Simulation summary

r2SCAN+rVV10 run on Sr2YSe3 (strontium yttrium selenide) (P-3m1) finished: elastic tensor component C11 = 105 GPa, elastic tensor component C12 = 28.3 GPa, elastic tensor component C13 = 41.1 GPa, elastic tensor component C33 = 97.0 GPa, elastic tensor component C44 = 51.4 GPa, elastic tensor component C14 = 19.1 GPa
r2SCAN+U run on NiSeO4·H2O (C2/c) finished: elastic tensor component C46 = -6.7 GPa
r2SCAN+rVV10 run on C19H24N4O2 (P1) finished: elastic tensor component C11 = 38.0 GPa, elastic tensor component C12 = 5.6 GPa, elastic tensor component C13 = 8.3 GPa, elastic tensor component C22 = 18.7 GPa, elastic tensor component C23 = 8.7 GPa, elastic tensor component C33 = 25.9 GPa
r2SCAN meta-GGA run on Sn2Zn2As3N (C2) finished: elastic tensor component C44 = 51.2 GPa, elastic tensor component C55 = 35.6 GPa, elastic tensor component C66 = 54.1 GPa, elastic tensor component C15 = -13.3 GPa, elastic tensor component C25 = 0.6 GPa, elastic tensor component C35 = 12.9 GPa
r2SCAN meta-GGA run on AgInS2 (silver indium sulfide) (R-3m) finished: elastic tensor component C11 = 81.7 GPa, elastic tensor component C12 = 33.5 GPa, elastic tensor component C13 = 43.3 GPa, elastic tensor component C33 = 209 GPa, elastic tensor component C44 = 0.8 GPa, elastic tensor component C14 = 4.7 GPa
r2SCAN meta-GGA run on Tm5Re2O12 (thulium rhenium oxide) (C2/m) finished: elastic tensor component C44 = 66.4 GPa, elastic tensor component C55 = 91.0 GPa, elastic tensor component C66 = 65.7 GPa, elastic tensor component C15 = -0.4 GPa, elastic tensor component C25 = 4.9 GPa, elastic tensor component C35 = -12.0 GPa
r2SCAN+rVV10 run on La3IrS2 (lanthanum iridium sulfide) (Immm) finished: elastic tensor component C44 = 29.2 GPa, elastic tensor component C55 = 43.3 GPa, elastic tensor component C66 = 30.9 GPa
r2SCAN+rVV10 run on vacancy-ordered double perovskite TiK2Cl6 finished: elastic tensor component C11 = 29.9 GPa, elastic tensor component C12 = 16.3 GPa, elastic tensor component C44 = 14.4 GPa
r2SCAN meta-GGA run on MgGa2O4 (magnesium gallium oxide) (Cm) finished: elastic tensor component C11 = 329 GPa, elastic tensor component C12 = 127 GPa, elastic tensor component C13 = 108 GPa, elastic tensor component C22 = 346 GPa, elastic tensor component C23 = 109 GPa, elastic tensor component C33 = 358 GPa
r2SCAN meta-GGA run on intermetallic Pd4Cu3Zn2 (P-3m1) finished: elastic tensor component C11 = 264 GPa, elastic tensor component C12 = 129 GPa, elastic tensor component C13 = 107 GPa, elastic tensor component C33 = 263 GPa, elastic tensor component C44 = 38.1 GPa, elastic tensor component C14 = -38.0 GPa
r2SCAN meta-GGA run on Sr2SnO8H8 (P21/c) finished: elastic tensor component C46 = 2.7 GPa
r2SCAN+U run on PtCr2O6 (Pnnm) finished: elastic tensor component C44 = 109 GPa, elastic tensor component C55 = 79.1 GPa, elastic tensor component C66 = 91.5 GPa
r2SCAN meta-GGA run on natrolite (Na2Al2Si3O10·2H2O) finished: elastic tensor component C11 = 78.2 GPa, elastic tensor component C12 = 28.3 GPa, elastic tensor component C13 = 37.3 GPa, elastic tensor component C22 = 80.0 GPa, elastic tensor component C23 = 36.7 GPa, elastic tensor component C33 = 142 GPa
r2SCAN meta-GGA run on intermetallic PrTl (Pm-3m) finished: elastic tensor component C11 = 66.8 GPa, elastic tensor component C12 = 51.3 GPa, elastic tensor component C44 = 32.2 GPa
r2SCAN meta-GGA run on alpha-V2Cu3O8 (P-1) finished: elastic tensor component C24 = 21.2 GPa, elastic tensor component C25 = 7.3 GPa, elastic tensor component C26 = -25.7 GPa, elastic tensor component C34 = 27.5 GPa, elastic tensor component C35 = 32.4 GPa, elastic tensor component C36 = -7.0 GPa
r2SCAN meta-GGA run on intermetallic Fe4Rh3 (I4/mmm) finished: elastic tensor component C11 = 288 GPa, elastic tensor component C12 = 140 GPa, elastic tensor component C13 = 179 GPa, elastic tensor component C33 = 266 GPa, elastic tensor component C44 = 130 GPa, elastic tensor component C66 = 119 GPa
r2SCAN meta-GGA run on thortveitite-type Ca2As2O7 finished: elastic tensor component C46 = 18.2 GPa
r2SCAN+rVV10 run on Ba8Bi5Se (barium bismuth selenide) (I-4) finished: elastic tensor component C11 = 60.4 GPa, elastic tensor component C12 = 14.7 GPa, elastic tensor component C13 = 13.2 GPa, elastic tensor component C33 = 52.4 GPa, elastic tensor component C44 = 10.6 GPa, elastic tensor component C66 = 14.5 GPa
r2SCAN meta-GGA run on Ba2Ni2Sb2N (C2/m) finished: elastic tensor component C46 = 4.8 GPa
r2SCAN meta-GGA run on Zn3V2O8 (Cmce) finished: elastic tensor component C11 = 182 GPa, elastic tensor component C12 = 74.4 GPa, elastic tensor component C13 = 106 GPa, elastic tensor component C22 = 221 GPa, elastic tensor component C23 = 111 GPa, elastic tensor component C33 = 201 GPa
r2SCAN+rVV10 run on luzonite-type In3GaAs4 (P-43m) finished: elastic tensor component C11 = 91.1 GPa, elastic tensor component C12 = 49.1 GPa, elastic tensor component C44 = 42.3 GPa
r2SCAN meta-GGA run on intermetallic Sr3Zn2Al4 (C2/m) finished: elastic tensor component C11 = 76.5 GPa, elastic tensor component C12 = 24.1 GPa, elastic tensor component C13 = 20.3 GPa, elastic tensor component C22 = 104 GPa, elastic tensor component C23 = 17.3 GPa, elastic tensor component C33 = 78.6 GPa
r2SCAN+U run on KBaMnO4 (Pnma) finished: elastic tensor component C11 = 89.1 GPa, elastic tensor component C12 = 36.5 GPa, elastic tensor component C13 = 39.3 GPa, elastic tensor component C22 = 87.0 GPa, elastic tensor component C23 = 32.9 GPa, elastic tensor component C33 = 91.1 GPa
r2SCAN meta-GGA run on intermetallic Ta3W (Pm-3n) finished: elastic tensor component C11 = 303 GPa, elastic tensor component C12 = 190 GPa, elastic tensor component C44 = 21.9 GPa
r2SCAN meta-GGA run on LaMnN2 (lanthanum manganese nitride) (P1) finished: elastic tensor component C24 = 5.1 GPa, elastic tensor component C25 = 0.5 GPa, elastic tensor component C26 = -9.8 GPa, elastic tensor component C34 = 1.4 GPa, elastic tensor component C35 = 0.6 GPa, elastic tensor component C36 = 0.3 GPa
r2SCAN meta-GGA run on AlRbAs2O7 (P-1) finished: elastic tensor component C44 = 50.3 GPa, elastic tensor component C55 = 39.1 GPa, elastic tensor component C66 = 50.2 GPa, elastic tensor component C14 = 2.6 GPa, elastic tensor component C15 = 1.4 GPa, elastic tensor component C16 = 0.8 GPa
r2SCAN meta-GGA run on intermetallic Mn2PtGa (P4/mmm) finished: elastic tensor component C11 = 178 GPa, elastic tensor component C12 = 96.2 GPa, elastic tensor component C13 = 124 GPa, elastic tensor component C33 = 186 GPa, elastic tensor component C44 = 96.6 GPa, elastic tensor component C66 = 69.0 GPa
r2SCAN meta-GGA run on CaNbF7 (P21/m) finished: elastic tensor component C11 = 109 GPa, elastic tensor component C12 = 42.3 GPa, elastic tensor component C13 = 37.0 GPa, elastic tensor component C22 = 92.3 GPa, elastic tensor component C23 = 60.7 GPa, elastic tensor component C33 = 105 GPa
r2SCAN meta-GGA run on Sc2HfZrN4 (scandium hafnium zirconium nitride) (P2/m) finished: elastic tensor component C46 = 9.7 GPa
r2SCAN meta-GGA run on intermetallic Sc4IrPt2 (R-3m) finished: elastic tensor component C11 = 203 GPa, elastic tensor component C12 = 91.1 GPa, elastic tensor component C13 = 92.2 GPa, elastic tensor component C33 = 179 GPa, elastic tensor component C44 = 68.2 GPa, elastic tensor component C14 = 14.0 GPa
r2SCAN+rVV10 run on C2H7GdO8S (P-1) finished: elastic tensor component C24 = -1.2 GPa, elastic tensor component C25 = 7.4 GPa, elastic tensor component C26 = 1.7 GPa, elastic tensor component C34 = -0.5 GPa, elastic tensor component C35 = 1.9 GPa, elastic tensor component C36 = 1.5 GPa
r2SCAN meta-GGA run on intermetallic YIrGa3 (Pm-3m) finished: elastic tensor component C11 = 196 GPa, elastic tensor component C12 = 94.0 GPa, elastic tensor component C44 = 71.6 GPa